Computed values

α-cristobalite SiO$_2$(101) surface with 4.9 single silanol groups per nm², surface O atom (bonded to Si, and to Ru of the adsorbate; 0.4 Å below the adsorbate-free surface's top heavy atom) beside the adsorbed product of the step O-Ru(EtCp)* + H2O + H2O → O-Ru(OH)* + EtCpH + H2O (earlier: Ru(EtCp)(dmpd) binds at O-H and loses dmpd as Hdmpd; dmpd = 2,4-dimethylpentadienyl), surface concentration Γ = 0.61 nm⁻² / r²SCAN+rVV10 (remark: the product may have lower forms) / bonded O–Si distance 1.62 Å / d(O–Ru_ads) 1.96 Å
reactant complex of the gas-phase reaction Hf(CH3O)(MeCp)2(CH3) + B(OH)(OSiH3)2 → Hf(OB(OSiH3)2)(CH3O)(MeCp)2 + CH4, singlet; second reactant: a molecular model of boron's hydroxyl; surface modeled: silica / ωB97X-D3(BJ) / ΔS(298 K, 1 bar) relative to separated reactants -238.8 J/(mol K) / length of the additional O-B bond between the two reactants 1.50 Å / Mayer bond order for the additional inter-reactant O-B bond 0.78 / net Hirshfeld charge on the first reactant moiety 0.24 e
C-type Sc$_2$O$_3$, substitutional F on the O site adjacent to an O monovacancy, defect charge of -1 / DFT-r2SCAN (remark: leaves out electrons in basins with no nucleus) / Bader partial charge q on one oxygen atom lying 3.8 Å from the defect center -1.39 e / Bader partial charge q on one scandium atom lying 4.1 Å from the defect center 1.91 e / Bader partial charge q on one oxygen atom lying 4.2 Å from the defect center -1.40 e / Bader partial charge q on one oxygen atom lying 4.3 Å from the defect center -1.40 e / Bader partial charge q on one scandium atom lying 4.7 Å from the defect center 1.92 e / Bader partial charge q on one oxygen atom lying 5.2 Å from the defect center -1.38 e
NiSi$_2$ [Fm$\bar{3}$m, No. 225], substitutional Sn on the Si site / DFT-r2SCAN / Sn Bader charge 0.56 e / magnetic moment on the Sn atom 0 μ_B / minimum Sn-Ni distance 2.46 Å / minimum Sn-Si distance 2.76 Å
pre-abstraction complex for NiCl$_2$ + GeH$_3$ → NiCl + GeH$_3$Cl (gas phase), total electron spin 1/2 / PBE0-D3(BJ)//ωB97X-D3(BJ) (remark: not checked against measurements) / ΔH_298 with respect to the isolated reactants -152.3 kJ mol⁻¹
amorphous multicomponent oxide with In, Ga and Zn cations in a mole ratio of 1:4:1, O atom (bonded to 1 In, 2 Ga and 1 Zn; 2.63 Å from the defect) at interstitial H (charge -1; as H on metal; nearest metals In at 1.7 Å, Ga at 2.6 Å, In at 2.7 Å, Ga at 2.8 Å and Zn at 2.8 Å) / HSE06 on r²SCAN geometries (remark: such values missed their lab check; a learned potential made the glass; usually not the lowest form at this charge; the sign means little, as η is near 1) / ¹⁷O QCC (C_Q) 3.14 MHz
isolated osmium adatom at an A step on Os(0001) / DFT-PBEsol (remark: the same calculation in r2SCAN+rVV10 missed its lab check on barriers) / descent saddle-point energy for the hop mechanism, relative to the upper-edge adsorption site 1.172 eV / Ehrlich-Schwoebel (ES) barrier, hopping mechanism, as descent saddle minus terrace saddle -0.014 eV
Re-substituted In$_2$O$_3$ (Ia-3, 3.12% of In atoms replaced, dopant density 9.5×10²⁰ cm⁻³), periodic supercell, dopant charge state q = 0, site next to 6 O, undoped r2SCAN cell parameters, site point group -3, SOC not included / LAK on r²SCAN geometries (remark: not checked against measurements) / VBM shift upon doping, with host-core alignment -0.049 eV / band-unfolding weight of the VBM state 87 % / percentage contribution of rhenium to the valence band maximum (VBM) 0.2 % / energy of the minority-spin valence band edge relative to the majority-spin edge 0.017 eV / change in CBM energy due to doping, with the host atom cores as reference 0.031 eV / unfolded spectral weight of the conduction band minimum 97 %
monoclinic (P21/c) Hf$_{0.5}$Zr$_{0.5}$O$_2$ with Al on 3.12% and Sc on 3.12% of cation sites and compensating vacancies on 1.56% of O sites, σ = 0, single SQS configuration, Hf$_{15}$Zr$_{15}$AlScO$_{63}$ / DFT (LDA) (remark: not checked against measurements) / energy relative to the polar orthorhombic Pca2_1 phase -45.2 meV per formula unit
RuCl4 adsorbed on Ru(0001) already carrying 23.6 B adatoms per square nanometre, in-plane cell area 1.02 nm² / RPBE//rev-vdW-DF2 (remark: the same calculation in rev-vdW-DF2 missed its lab check on clean surfaces; the surface itself rearranges; a bond is so stretched that an adsorbate may be little more than its pieces; an adsorbed state may be short-lived; it may split as it lands; the layer has a lower arrangement that the search missed; the search may have missed a lower arrangement of the layer) / change in adsorbate binding energy from the clean surface (positive = weakened, negative = strengthened) 1.15 eV
unpassivated (001) face of β-Mo$_2$N, ordered monolayer of the amine C4H11N (R-NH2 → RNH2*, R = butyl), surface density 5.54 molecules per nm², 1 in each cell / rev-vdW-DF2 (remark: this kind of calculation missed its lab check; r2SCAN+rVV10's magnetism here may be an artefact; such tilts were far too large) / tail-group tilt (from surface normal) 21 °
amorphous multicomponent oxide with In, Ga and Zn cations in a mole ratio of 2:1:3, O atom (bonded to 1 In, 1 Ga and 2 Zn; 2.84 Å from the defect) at an O vacancy holding one H (charge -1; as H on metal; the missing O was bonded to 2 In and 2 Zn; nearest metals In at 1.4 Å, In at 2.3 Å, Zn at 2.4 Å, Zn at 3.1 Å and Zn at 3.1 Å) / DFT-r2SCAN (remark: such values missed their lab check; a learned potential made the glass; it may ionize in a larger cell; metals trap two of the electrons, and in HSE06 such forms are almost never as stable as charge +1; the sign means little, as η is near 1) / ¹⁷O QCC (C_Q) -2.33 MHz / asymmetry parameter η of the electric field gradient tensor 0.92
bare (0001) face of beta-Si$_3$N$_4$, C atom (in C10H29N5Ta; bonded to 3 H and N; C-N 1.46 Å; one of 7 alike) of reacted Ta(NMe2)5 (split into C8H23N4Ta (on N and Si), H (on N) and C2H6N (on Si)), surface concentration Γ = 0.67 nm⁻² / PBEsol ΔSCF on r²SCAN+rVV10 geometries (remark: not checked against measurements; the surface is metastable, as it has a lower form; other products may be lower) / C 1s core-level shift vs. C bonded to 3 H and N in gas-phase Ta(NMe2)5 0.85 eV
Ti$_3$AlC–monoclinic HfO$_2$–Ti$_3$AlC junction with all three layers (001)-oriented, Ti atom (bonded to 1 C at 2.23 Å, 1 N at 2.23 Å, 3 Al at 2.68 to 2.94 Å and 1 Hf at 3.20 Å; bonded to the added N; in the electrode's outer plane) at N on O's site (1.7 Å into the monoclinic HfO2(001) from the electrode's outer plane) in a stack / DFT-r2SCAN (remark: one small model of the interface; atoms move off their sites; the stack's own moments are left out) / topological (Bader) charge of Ti in the ground state 1.07 e
CH$_3$NC(CH$_3$)NCH$_2$ adsorbed on Al/Cu-terminated η2-CuAl(001) (axes b < c < a) / detailed balance with unit sticking on r²SCAN+rVV10//rev-vdW-DF2 (remark: the same calculation in rev-vdW-DF2 missed its lab check on binding energies) / lg(k$_{des}$/s⁻¹) at T = 200 °C -19.9 / lg(k$_{des}$/s⁻¹) at T = 300 °C -13.0 / lg(k$_{des}$/s⁻¹) at T = 400 °C -8.2
pristine Ta-terminated θ-TaN (0001) surface, ordered monolayer of the carboxylic acid C11H5F17O2 (R-COOH → RCOO* + ½ H2, R = 1H,1H,2H,2H-perfluorodecyl), surface density 2.69 molecules per nm², 1 in each cell / BEEF-vdW on rev-vdW-DF2 geometries (remark: not checked against measurements) / bare-substrate work function 5.25 eV